Simulation summary

[transition-state theory on rev-vdW-DF2//r²SCAN+rVV10] bare C54-TiSi2(001), reaction C2H3O2* → C2H3O* + O* at a full inhibitor layer of acetic acid (bound by AcOH → C2H3O2* + H*; 3.2 per nm²), 1.57 nm² cell (remark: r2SCAN+rVV10 missed its lab check on layers' densities and losses; faster ways of decomposing weren't searched; no saddle was found; the product can fall back, so it assumes a further step that takes 1 s; the products may lie far above their lowest places; the slab has a lower form): base-10 logarithm of the per-site net rate in s⁻¹ at 150 °C, assuming no competing reactions = -1.4, base-10 logarithm of the per-site net rate in s⁻¹ at 250 °C, assuming no competing reactions = -1.1, base-10 logarithm of the per-site net rate in s⁻¹ at 350 °C, assuming no competing reactions = -0.9, base-10 logarithm of the per-site net rate in s⁻¹ at 450 °C, assuming no competing reactions = -0.8
[HSE06 on r²SCAN geometries] amorphous In-Ga-Zn oxide (In:Ga:Zn = 1:4:1), 102 O atoms, defect-free, quenched sample 2 (remark: such values missed their lab check; a learned potential made the glass): avg. ¹⁷O QCC magnitude (C_Q, all sites) = 4.63 MHz, average magnitude of C_Q(¹⁷O) for the 74 O atoms bonded to 3 metals = 5.19 MHz, average magnitude of C_Q(¹⁷O) for the 27 O atoms bonded to 4 metals = 3.05 MHz
[r2SCAN] amorphous In2O3 (a-In2O3), O atom (bonded to 3 In; 2.25 Å from the defect) at interstitial H (charge -1; as a hydroxyl; nearest metals In at 2.7 Å, In at 2.8 Å, In at 2.9 Å, In at 3.0 Å and In at 3.1 Å) (remark: such values missed their lab check; a learned potential made the glass; it may ionize in a larger cell; metals trap two of the electrons, and in HSE06 such forms are almost never as stable as charge +1): oxygen-17 quadrupolar coupling C_Q = -4.76 MHz, η (EFG) = 0.70
[binary-encounter-Bethe (BEB) theory on Hartree-Fock orbitals with an ωB97M-V threshold] gaseous In(OMe)3, name: trimethoxoindium (remark: not checked against measurements): electron collisional ionisation rate coefficient in a Maxwellian plasma with kT_e = 2 eV = 4e-16 m³/s, electron collisional ionisation rate coefficient in a Maxwellian plasma with kT_e = 3 eV = 3.1e-15 m³/s, electron collisional ionisation rate coefficient in a Maxwellian plasma with kT_e = 5 eV = 2e-14 m³/s, electron collisional ionisation rate coefficient in a Maxwellian plasma with kT_e = 10 eV = 1.1e-13 m³/s
[CCSD(T)//PBE0-D3(BJ)] gas-phase reaction SiMe(OMe)3 → SiMe(OMe)2 + OMe (remark: not checked against measurements): bond dissociation enthalpy (BDE) at 298 K = 517.6 kJ/mol
[r²SCAN+rVV10//rev-vdW-DF2] the reaction Ni(iPr-dad)* → Ni(CH3CH(CH3)NCHCHNC(CH3)CH3)* + H* on Ni/Si-terminated NiSi(111), iPr-dad: 1,4-diisopropyl-1,4-diazabutadiene (remark: the same calculation in rev-vdW-DF2 missed its lab check; the barrier may be far too high, as the path may not begin at the reactant's lowest pose): forward barrier Ea,fwd, referenced to the adsorbed reactant = 1.02 eV
[rev-vdW-DF2] fragmentation of surface-bound AlCp(CH3CH(CH2)CH3)2 into Al(CH3CH(CH2)CH3)2 and cyclopentadienyl adsorbates on the aluminum/scandium-terminated (111) facet of Al3Sc (remark: this method puts whole depositions too far uphill): reaction energy with each species adsorbed separately = -1.20 eV
[rev-vdW-DF2] reaction 2 Ni(acac)2(g) + SiCl4(g) + 4 H2(g) → Ni2Si(s) + 4 CH3C(O)CHCCH2(g) + 4 HCl(g) + 4 H2O(g), acac: acetylacetonate (remark: this method missed its lab check, putting depositions too far uphill): reaction energy without zero-point or thermal corrections = 8.13 eV, thermodynamic driving force as ΔG of reaction at 200 °C, each gas at 1 bar = 3.14 eV, thermodynamic driving force as ΔG of reaction at 300 °C, each gas at 1 bar = 2.13 eV, thermodynamic driving force as ΔG of reaction at 400 °C, each gas at 1 bar = 1.14 eV
[r2SCAN] α-quartz SiO2 [P3221], Zr on Si's site next to a vacancy of O, charge +2: Bader charge of one O atom 4.7 Å from the defect center = -1.65 e, Bader charge of one O atom 4.9 Å from the defect center = -1.62 e, Bader charge of one O atom 5.0 Å from the defect center = -1.61 e, average net Bader charge of 2 silicon atoms at a distance of 5.8 Å from the defect centre = 3.21 e, Bader charge of one O atom 7.2 Å from the defect center = -1.61 e
[r²SCAN on r²SCAN+rVV10 geometries] isolated GaN(0001) slab of 5 cation planes built from the P6_3mc wurtzite phase, bare (remark: not checked against measurements; unsure, as the film's gap is nearly or fully closed in r2SCAN+rVV10; includes the effect of the field from its faces' net charge; it may have no barrier to the lower form; only metastable): slab energy in excess of the bulk crystal divided by the total area of both surfaces = 3.241 J/m², energy above the bulk wurtzite phase (P63mc) = 710.8 meV per cation
[RPBE//rev-vdW-DF2] SiF4* → SiF3* + F* on the Si-terminated Mo3Si(110) surface (remark: not checked against measurements): reaction energy with each species adsorbed separately = -0.26 eV
[PBEsol ΔSCF on r²SCAN+rVV10 geometries] clean (110) surface of molybdenum, Si atom (in C3H9Si; bonded to 3 C, and to 3 Mo of the surface) of the adsorbed product of the step SiMe3(NMe2) → SiMe3* + NMe2*, coverage 0.89 per nm² (remark: not checked against measurements; the product may have lower forms): core-level Si 2p3/2 binding-energy shift (relative to Si bonded to N and 3 C in gaseous SiMe3(NMe2), after adding the adsorbate-free surface's work function) = -1.20 eV
[optB88-vdW//r²SCAN+rVV10] amorphous Si3N4 with 4.3×10¹⁴ cm⁻² NH2 and 4.3×10¹⁴ cm⁻² NH, MoO2Cl2 adsorbed on a full inhibitor layer of HCOOH (bound by HCOOH + NH2* → CHO2* + NH3; 4.3 per nm²), less one molecule per cell,, 1.16 nm² cell (remark: not checked against measurements; one patch of a glass that a learned potential made; the slab has a lower form): molecular E_ads, negative for exothermic adsorption = -1.09 eV
[r²SCAN+rVV10] clean Si(001)-2×1, band of the O-H stretch of OH bonded to Si (one mode per cell) at the reacting site after the step H2O(g) → OH* + H* (at the two atoms of one dimer (bare Si and bare Si)), 2.4 nm² cell (remark: the product may have lower forms): d_avg of the bonds involved in the stretching mode = 0.962 Å, axial component of the bond's Cartesian interatomic force constant = 49.6 eV/Å²
[ωB97M-V/SMD//B3LYP-D4] third transition state in the aqueous cleavage of the Ge-N bond of Ge(OH)3-NHGeH3 (a cluster model of germanium oxynitride) by acid hydrolysis with H3O⁺, 3 further explicit waters, etchant at 1 mol/L, associative path; at this point: Ge-N breaks and 2 H transfers: Ge-N Wiberg bond order (bond to the leaving group) = 0.07, partial charge on the central Ge from IAO population analysis = 1.78 e, IAO partial charge of the leaving nitrogen atom = -0.95 e
[RPBE] rock-salt titanium carbide [No. 225]: lattice constant a = 4.359 Å [observed: a = 4.315 Å (NaCl type (B1))]
[r²SCAN-D4//ωB97X-D3(BJ)] gas-phase ion-pair formation e⁻ + GaCl(NMe3) → Ga(NMe3)⁺ + Cl⁻ + e⁻ (remark: not checked against measurements): thermodynamic threshold energy at 0 K = 6.10 eV
[DLPNO-CCSD(T)/CBS//B3LYP-D4 plus ωB97M-V/SMD solvation] the aqueous cleavage of the Si-H bond of SiH(SiH3)2-H (a cluster model of silicon) by F⁻ with NH4⁺, 3 further explicit waters, etchant at 1 mol/L, its parts already together, associative path (remark: this method missed its lab check; the change with temperature is unreliable): log10 k (Eyring, per bond, k in s⁻¹, 80 °C, 1 M preassociated etchant) = -4.4
[harmonic transition-state theory on RPBE//rev-vdW-DF2] reaction SiH3I* → SiH3* + I* on Si-terminated ZrSi2(021) (axes c < a < b): log10 of the forward rate constant in s⁻¹ at 200 °C = 11.5, log10 of the forward rate constant in s⁻¹ at 300 °C = 11.7, log10 of the forward rate constant in s⁻¹ at 400 °C = 11.7, log10 of the backward rate constant in site⁻¹ s⁻¹ at 300 °C and unit coverages = -1.3, log10 of the reaction probability per incident gas molecule at 300 °C = -5.8
[B3LYP-D4/C-PCM with 12 explicit outer waters] [WO2(C9H6NO)(OH)(H2O)] in water, octahedral, singlet, ligand bound by 1 phenolic O and 1 ring N; ligand, in any protonation state: 8-hydroxyquinolinate: total number of HBs accepted from the outer solvating waters = 3
[ωB97X-D3(BJ)] gaseous ZrCpH3⁺, doublet, rearranged, cation of: (cyclopentadienyl)trihydridozirconium: Hirshfeld charge on Zr = 0.78 e, Hirshfeld atomic spin population of zirconium = 0.79
[harmonic transition-state theory on optB88-vdW//rev-vdW-DF2] SiH4* + Cl* → SiH3* + HCl* on CoSi(100) (Co/Si termination) (remark: the same calculation in rev-vdW-DF2 missed its lab check on barriers): log₁₀(k1/s⁻¹), forward step, per site with θ = 1 for each adsorbed reactant, T = 200 °C = 5.8, log₁₀(k1/s⁻¹), forward step, per site with θ = 1 for each adsorbed reactant, T = 300 °C = 7.0, log₁₀(k1/s⁻¹), forward step, per site with θ = 1 for each adsorbed reactant, T = 400 °C = 7.8, log10 of the backward rate constant in site⁻¹ s⁻¹ at 300 °C and unit coverages = 12.1
[ωB97X-D3(BJ)] transition state for conversion of SiHCl3 and N2H4 into SiCl3NHNH2 and H2 by homogeneous vapor-phase protonolysis, singlet path: imaginary frequency magnitude = 1493 cm-1, Si···H separation in the additional bonding contact between the reactants = 1.87 Å, Mayer bond order (MBO) of the additional Si–H bond linking the reactants = 0.18, Hirshfeld charge of the first reactant fragment = -0.17 e
[r²SCAN+rVV10] freestanding ZrO2 membrane with (111) faces and 5 cation layers, derived from the centrosymmetric Pbcn polymorph, indexed on a 5.0 × 5.6 × 5.2 Å cell, in-plane lattice relaxed, with areas as cut, bare (remark: not checked against measurements; the Pbcn crystal isn't quite a minimum; the film left that phase as it relaxed, and what it became depends on the search): layer-resolved ECoN averaged over both slab faces, cation layer 1 from the surface = 6.4, layer-resolved ECoN averaged over both slab faces, cation layer 2 from the surface = 6.7, layer-resolved ECoN averaged over both slab faces, cation layer 3 from the surface = 6.6
[r²SCAN with semicore states] In-Ga-Zn oxide (amorphous, 1:2:1 metal atomic ratio), In atom (bonded to 5 O at 2.10 to 2.20 Å), defect-free, quenched sample 1 (remark: such values missed their lab check, which had only other elements; a learned potential made the glass): ¹¹⁵In quadrupole coupling C_Q (eQV_zz/h) = 269 MHz
[r²SCAN+rVV10] centrosymmetric orthorhombic (Pbcn) Hf0.5Zr0.5O2 with Ga dopants on 3.12% and Ta dopants on 3.12% of the metal sites, stress-free, one quasi-random Hf15Zr15GaTaO64 cell (remark: not checked against measurements): energy relative to the polar orthorhombic Pca2_1 phase = 65.7 meV per formula unit
[transition-state theory on optB88-vdW//r²SCAN+rVV10] H-terminated 4H-SiC(0001) (one H per surface Si atom), reaction Si-H* + HfCl4 → Si-Cl* + HfHCl3, 0.98 nm² cell, gas at 10 Pa (remark: r2SCAN+rVV10 missed its lab check on sticking probabilities; on the hexagonally stacked one of this polytype's two terraces): Arrhenius activation energy referenced to the adsorbed state at 250 °C = 1.60 eV, base-10 logarithm of the unimolecular rate constant from the adsorbed state in s⁻¹ at 250 °C = -3.6, log10 of the fraction of impinging molecules that react at 250 °C = -16.5
[transition-state theory on rev-vdW-DF2//r²SCAN+rVV10] bare copper(111), reaction Hf(NEtMe)4 → C12H31HfN4* + H* (by C-H scission; Hf(NEtMe)4 = tetrakis(ethylmethylamido)hafnium) at a full inhibitor layer of ethanol (bound by EtOH → C2H5O* + ½ H2; 4.7 per nm²), 1.48 nm² cell, gas at 10 Pa (remark: not checked against measurements; an unconfirmed saddle; assumes that the H is carried off; the inhibitors move aside, over an unknown barrier; with estimated vibrations): base-10 logarithm of the per-site net rate in s⁻¹ at 150 °C, assuming no competing reactions = -16.9, base-10 logarithm of the per-site net rate in s⁻¹ at 250 °C, assuming no competing reactions = -14.5, base-10 logarithm of the per-site net rate in s⁻¹ at 350 °C, assuming no competing reactions = -12.8
[r²SCAN+rVV10] SiH2(NEt2)2 adsorbed on a free monolayer of MoS2, with one top S in 16 missing, coverage 0.72 per nm², intact (remark: the gap nearly closes, so it's sensitive to the cell and method): E_def,surf = 0.00 eV, ΔE_def of the adsorbate = 0.04 eV, interaction energy of adsorbate and substrate frozen in their adsorbed geometries = -0.79 eV, nonlocal vdW term of the adsorption energy = -0.60 eV
[HSE06 on r²SCAN geometries] InGaZnO4 quenched into the amorphous state at 270 K ps⁻¹, Zn atom (bonded to 3 O; to 4 O without the defect; 2.47 Å from the defect) at an O vacancy (charge 0; the missing O was bonded to 1 In, 1 Ga and 2 Zn; nearest metals Zn at 1.8 Å, Ga at 1.9 Å, In at 2.0 Å, Zn at 2.5 Å and Zn at 3.7 Å) (remark: such values missed their lab check; a learned potential made the glass): zinc-67 quadrupolar coupling C_Q = 43.4 MHz
[r²SCAN-D4//ωB97X-D3(BJ)] gas-phase ion-pair formation e⁻ + Zr(SiMe3)Cl3 → Zr(SiMe3)Cl2⁺ (rearranged) + Cl⁻ + e⁻ (remark: not checked against measurements): thermodynamic threshold energy at 0 K = 7.83 eV
[harmonic transition-state theory on r²SCAN+rVV10//rev-vdW-DF2] decomposition of surface-bound CH3CH(CH)OH to surface-bound CH3CH(C)OH and hydrogen adatom on Co(0001) (remark: the same calculation in rev-vdW-DF2 missed its lab check on barriers): log10 of the forward rate constant in s⁻¹ at 200 °C = 9.3, log10 of the forward rate constant in s⁻¹ at 300 °C = 10.0, log10 of the forward rate constant in s⁻¹ at 400 °C = 10.6, log10 of the backward rate constant in site⁻¹ s⁻¹ at 300 °C and unit coverages = 7.8